Compound, Symmetry, System, expt., Theory, Remark, Result
CoCuSn2, P-3m1, (11-20)-plane biaxial strain: -1%, -, GGA-PBEsol, -, density of states within about 0.2 eV of the Fermi energy 0.625 states/eV per atom; Fermi velocity averaged over the Fermi surface 5.507 10⁵ m/s; E(ε) − E(0) 1.963 meV atom⁻¹; average in-plane stress (tensile positive) -1.645 GPa
SrRuO3, I4/mcm, -, "SrRuO3 (perovskite, Pnma): ordered moment = 1.4 μB (for Ru, neutron diffraction)", r2SCAN meta-GGA, -, density of states within about 0.2 eV of the Fermi energy 0.270 states/eV per atom; spin polarization near the Fermi level -79.80 %; maximum site-projected spin moment 1.475 μ_B
TiSnS4, -, two-dimensional structure, -, AM05, -, density of states within about 0.2 eV of the Fermi energy 0.127 states/eV per atom
hcp Zn, P63/mmc, -, -, LAK, -, density of states within about 0.2 eV of the Fermi energy 0.207 states/eV per atom; Fermi velocity averaged over the Fermi surface 13.27 10⁵ m/s
TiTaNb2N4, P4/mmm, -, -, GGA-PBEsol, -, density of states within about 0.2 eV of the Fermi energy 0.447 states/eV per atom
ZnAl2PbO6, P-6m2, on the lattice of ZnSc2PbO6, -, GGA-PBE, -, density of states within about 0.2 eV of the Fermi energy 0.223 states/eV per atom
LiGaSSe, P3m1, (0001)-plane biaxial strain: +2%, -, DFT-LDA, -, density of states within about 0.2 eV of the Fermi energy 0.182 states/eV per atom; E(ε) − E(0) 3.652 meV atom⁻¹; average in-plane stress (tensile positive) 1.416 GPa
Hf2SnSe6, Immm, -, -, revPBE, -, density of states within about 0.2 eV of the Fermi energy 0.420 states/eV per atom
CoPt2NiSi4, Pm, strained +2.25% in shear between [001] and [010], -, GGA-PBEsol, -, density of states within about 0.2 eV of the Fermi energy 0.260 states/eV per atom; E(ε) − E(0) 2.426 meV atom⁻¹; shear stress σ_s 2.626 GPa
MoReS4, P-6m2, -, -, rev-vdW-DF2, -, density of states within about 0.2 eV of the Fermi energy 0.591 states/eV per atom; spin polarization near the Fermi level 8.84 %; maximum site-projected spin moment 0.237 μ_B
SrIn2Ag, P4/mmm, "uniaxially strained by +3% along [100], zero transverse strain", -, GGA-PBEsol, -, density of states within about 0.2 eV of the Fermi energy 0.392 states/eV per atom; Fermi velocity averaged over the Fermi surface 6.356 10⁵ m/s; stress along the uniaxial loading direction (positive for tension) 1.928 GPa
AgO, P42/mmc, -, -, GGA-PBE, -, density of states within about 0.2 eV of the Fermi energy 0.446 states/eV per atom; Fermi velocity averaged over the Fermi surface 3.539 10⁵ m/s
PbReSe4, P3m1, at 0.5 GPa, -, LDA (VWN), -, density of states within about 0.2 eV of the Fermi energy 0.845 states/eV per atom; spin polarization near the Fermi level 8.62 %; maximum site-projected spin moment 0.461 μ_B
Ga4NP2As, R3m, -, -, r2SCAN meta-GGA, -, density of states within about 0.2 eV of the Fermi energy 0.052 states/eV per atom
Pd4In, P-6m2, -, -, GGA-PBEsol, -, density of states within about 0.2 eV of the Fermi energy 1.219 states/eV per atom
ZrMoN2, P-6m2, -, -, r²SCAN+rVV10, -, density of states within about 0.2 eV of the Fermi energy 0.355 states/eV per atom; Fermi velocity averaged over the Fermi surface 2.498 10⁵ m/s
ZrReS2Te2, P-6m2, at a pressure of 2 GPa, -, r²SCAN+rVV10, -, density of states within about 0.2 eV of the Fermi energy 0.891 states/eV per atom
Pt3Zn3Sb2, Pmm2, at a pressure of 2 GPa, -, GGA-PBEsol, -, density of states within about 0.2 eV of the Fermi energy 0.392 states/eV per atom
FeAg, R-3m, (10-10)-plane biaxial strain: +0.8%, -, DFT-LDA, -, density of states within about 0.2 eV of the Fermi energy 0.998 states/eV per atom; Fermi velocity averaged over the Fermi surface 3.646 10⁵ m/s; spin polarization near the Fermi level -68.35 %; maximum site-projected spin moment 2.751 μ_B
ZrNiSi2, Pmn21, (001)-plane biaxial strain: -1.6%, -, GGA-PBE, -, density of states within about 0.2 eV of the Fermi energy 0.312 states/eV per atom; E(ε) − E(0) 6.815 meV atom⁻¹; average in-plane stress (tensile positive) -4.517 GPa
Ga3RuC4, Immm, -, -, GGA-PBEsol, -, density of states within about 0.2 eV of the Fermi energy 0.175 states/eV per atom
Ni3Cu3Si2, Pmm2, -, -, r²SCAN+rVV10, -, density of states within about 0.2 eV of the Fermi energy 0.475 states/eV per atom
InBi, F-43m, -, -, WC, doubtful, density of states within about 0.2 eV of the Fermi energy 0.089 states/eV per atom
ScHf4N5, I4/m, uniaxially strained by -2% along [110], -, GGA-PBE, -, density of states within about 0.2 eV of the Fermi energy 0.267 states/eV per atom; E(ε) − E(0) 6.573 meV atom⁻¹; stress along the uniaxial loading direction (positive for tension) -9.171 GPa